When ZnO (zincite, P63mc) is measured, the bulk modulus is 139.4 GPa (polycrystal, 298 K, adiabatic, 99% dense, ultrasonic interferometry).
Q: What does r²SCAN give for ZnO (space group Immm)?
A: The bulk modulus B is 161 GPa.